1. MgZr4Zn (P4/mmm): DFT (LDA) electronic DOS in a window of about ±0.4 eV centered on the Fermi energy 0.977 states/eV per atom
2. Y2Cl2I3Br (P1), on the lattice of Sc2Cl2I3Br: HSE06+D3(BJ) (remark: without LO-TO splitting) highest phonon wavenumber at q = 0 (without LO–TO splitting) 274 cm^-1
3. magnesium zinc selenide MgZn₄Se₅ (R3m): PBEsol+D4 volume per atom 23 Å³ per atom
4. BiSb₃SeTe₅ (Pm): DFT (LDA) volume per atom 31 Å³ per atom
5. potassium thallium sulfide KTlS (P3m1), in the RbTlS lattice: DFT-r2SCAN mean nearest-neighbour distance 2.965 Å, mean distance d_avg of the 3 nearest atoms from the K site 3.091 Å
6. rutile WO2 (P42/mnm), -1% biaxial strain in the (100) plane: HSEsol+SOC calculated band gap 0.0 eV
7. La₆Te₄SO (C2/m), under 4 GPa: DFT-PBEsol calculated band gap 0.0 eV
8. V₄SnN₂O (P6̄m2): DFT-PBEsol (remark: without LO-TO splitting) highest phonon wavenumber at q = 0 (without LO–TO splitting) 657 cm^-1
9. potassium sodium phosphide KNa₂P (Pmmn): DFT (LDA) ΔE_f -0.3 eV atom⁻¹
10. barium gallium tantalum oxide Ba₂GaTaO₆ (P4/mmm): DFT-r2SCAN (remark: without LO-TO splitting) highest phonon wavenumber at q = 0 (without LO–TO splitting) 712 cm^-1
11. HfSnS₂Se₂ (P3̄m1), ε_biax = -0.5% in the (0001) plane: rev-vdW-DF2 (remark: without LO-TO splitting) highest phonon wavenumber at q = 0 (without LO–TO splitting) 336 cm^-1
12. RuC2 (Immm): DFT-PBEsol volume per atom 9 Å³ per atom